Computed values

- HoB2 (space group P6/mmm): r2SCAN meta-GGA abs. cross section per particle volume (small sphere in water, 400–700 nm) 17 μm²/μm³, abs. cross section per particle volume (small sphere in water, 700–1350 nm) 15 μm²/μm³